Computed values

missing silicon atom with 2 added H near the interface of amorphous SiO$_2$ on amorphous InGaZnO$_4$, in the amorphous SiO$_2$, 1.8 Å away from interface 1; TASK (remark: one site in one model; shallow levels aren't counted; includes a wider rearrangement of the stack); stable charge with the Fermi level at the VBM of amorphous InGaZnO4 2 e; stable charge with the Fermi level at the CBM of amorphous InGaZnO4 -2 e
uncharged 180° DW, NbOI$_2$-type monolayer TiOCl$_2$, started between two chains, two walls per 2 cells; PBEsol (remark: not checked against measurements; the wall may be at a saddle, and functionals differ widely); wall energy (negative if stripes are preferred) 0.20 meV/Å; peak polar displacement between the walls as a share of the uniform layer's 1
alpha-quartz silica, O$_\text{i}$-Zr$_\text{Si}$, total magnetic moment 1 μB for q = +1 and 0 μB for q = 0; r2SCAN (remark: it has rearranged away from the named sites; such values missed their lab check); relaxation energy (charge 0, from the geometry of charge +1) 2.80 eV
the reaction H2* → 2 H* on Mo(110) precovered with 2.3 acac per nm², 1.75 nm² cell, acac: acetylacetonate; RPBE//rev-vdW-DF2 (remark: not checked against measurements; the layer has a lower arrangement that the search missed); reaction energy (each species adsorbed separately) -0.75 eV
Ga-Zn-O in the amorphous phase (Ga:Zn at. ratio 1:5), Zn atom (bonded to 4 O; 3.67 Å from the defect) at interstitial H (charge -1; as H on metal; nearest metals Zn at 1.8 Å, Zn at 1.8 Å, Zn at 2.6 Å, Zn at 2.8 Å and Zn at 2.8 Å); r2SCAN (remark: not checked against measurements; a learned potential made the glass; usually not the lowest form at this charge; without the cell's charged background, about 0.2 eV higher per unit of positive charge; with the core hole its sign may differ); initial-state Zn 1s binding-energy shift (relative to its element's mean in the defect-free film) -0.37 eV; initial-state Zn 1s binding-energy shift (relative to the same atom without the defect) -0.13 eV
gaseous trifluoroiodomethane (CF3I), F atom (bonded to C; one of 3 alike), isolated molecule; all-electron r2SCAN ΔSCF on r2SCAN+rVV10 geometries; core-level F 1s binding-energy shift (relative to F bonded to H in gaseous HF) 0.29 eV
(111)-oriented bixbyite Sc$_2$O$_3$ with a clean surface, ligand transfer O* + SOCl2 → O-SOCl* + Cl*, which hands Cl to a top Sc atom (originally bonded to 5 O), 1.67 nm² supercell; rev-vdW-DF2//r2SCAN+rVV10 (remark: not checked against measurements; the ligand ends on another atom); activation barrier (from the adsorbed state) 0.60 eV; transition-state energy (relative to the separated reactants) -0.27 eV; reverse barrier 2.50 eV
gaseous AuC10H17N2, the monomer of Au2(C10H17N2)2 (C10H17N2 has SMILES CC1(C)CC2CC(C)(C)[N-]C2=N1), from the crystal with space group Pbca, 4 formula units per primitive cell; rev-vdW-DF2; lowest harmonic wavenumber 55 cm-1
freestanding ZrO$_2$ membrane with (100) faces and 6 cation layers, derived from the polar oIII polymorph (Pca2_1), polarization along c, HCl adsorbed on both sides, 1 per side per 26 Å² surface cell; r2SCAN+rVV10 (remark: not checked against measurements; the bare film is only metastable); energy change from the bare film (per HCl taken up, negative if favorable) -1.728 eV
O interstitial in amorphous Ga-Zn-O (Ga:Zn = 1:1), site stable as a peroxide at charge 0, O coordinated by Ga (1.92 Å) and Ga (1.93 Å), its partner O by Zn (2.04 Å) and Zn (2.13 Å); HSE06 (relaxed in HSE06) (remark: a learned potential made the glass; not checked against measurements, and a related check on crystals missed; one site in one model; may include the glass's own relaxation; includes a lasting rearrangement of the glass); transition level above valence band (0/-2) 1.33 eV
A-lanthana, Ni$_\text{La}$ defect, charge -2, spin 1/2, about C1 symmetry, nucleus: O with 1 Ni at 2.10 Å and 5 La at 2.58 to 2.84 Å, 2.1 Å from the atom with the most spin; HSE06; net p spin on the atom (in its PAW sphere) 0.034 electrons
In-Ga-O in the amorphous phase (In:Ga at. ratio 2:1), O atom (of a hydroxyl; neighbours In at 2.24 Å (which has 3 O), In at 2.29 Å (5 O), In at 2.33 Å (7 O); H at 0.994 Å; 0.99 Å from the defect) at interstitial H (charge -1; as a hydroxyl; nearest metals In at 2.6 Å, In at 2.6 Å, In at 2.6 Å, Ga at 2.8 Å and In at 2.9 Å); HSE06 ΔSCF on r2SCAN geometries (remark: a learned potential made the glass; it may ionize in a larger cell; metals trap two of the electrons, and in HSE06 such forms are almost never as stable as charge +1; without the cell's charged background, about 0.2 eV higher per unit of positive charge); core-level O 1s binding-energy shift (relative to its element's mean in the defect-free film) 0.56 eV